| Compound | Symmetry | Method | Remark | net spin moment [μB per atom] |
|---|---|---|---|---|
| TmOI (thulium oxyiodide) | P4/nmm | r2SCAN+rVV10 | 4f moments left out | 0.00 |
| Cu13Mg6Co3RhSb3O26 | R3 | r2SCAN+U | - | 0.00 |
| Ga | C2/c | DFT (r2SCAN) | - | 0.00 |
| As5HfTa4 | R3m | r2SCAN+rVV10 | - | 0.00 |
| BeBr2 | Ibam | HSE06+D3 | - | 0.00 |
| BiInMg2Te2 | P3m1 | r2SCAN+rVV10 | - | 0.00 |
| LaPaO4 | R-3m | DFT (r2SCAN) | - | 0.00 |
| CuFe2S4Zn | I-42m | DFT (r2SCAN) | - | 0.00 |